Computed values

According to r2SCAN, Cu7Ag2 [I4/mmm, No. 139] has a perceptual lightness L* of 87, a CIELAB a* of 2, a b* (CIELAB color) of 6 and a CIELAB chroma of 7.